Simulation summary

- Zn ZIF with F at position 2 and F at 4 and 5: the DFT code (rVV10) ε$_{static}$ 1.97, density (calc.) 1.19 g cm⁻³, largest included sphere diameter 11.9 Å